Simulation summary

crystal, functional, remark, log10(k∞/s⁻¹) at 200 °C, log10(k∞/s⁻¹) at 300 °C, log10(k∞/s⁻¹) at 400 °C
the gas-phase reaction SbH2(vinyl) → SbH + C2H4, transition-state theory on ωB97M-V//PBE0-D3(BJ), not checked against measurements; the products need a change of spin, -3.6, -0.6, 1.4
the gas-phase reaction SiF3(NEt2) → SiF3(NHEt) + C2H4, transition-state theory on PBE0-D3(BJ), not checked against measurements, -20.2, -14.3, -10.1